DFT results

When monoclinic Sn₃S₂Se₄ (Cm, no. 8) is calculated with vdW-DF-C09, the directional harmonic mean hole mass ⟨1/mh*⟩⁻¹ is 0.456 mₑ.
When monoclinic K₄Pd₂S₅O (Cm, no. 8) is calculated with r²SCAN, the directional harmonic mean hole mass ⟨1/mh*⟩⁻¹ is 1.849 mₑ, the largest normal-mode wavenumber at the simulation cell's Brillouin-zone center is 369.1 cm^-1 and the enthalpy of mixing ΔH_mix from the C2/m end members K₂PdO₃ and K₂PdS₃ is 36.57 meV atom⁻¹.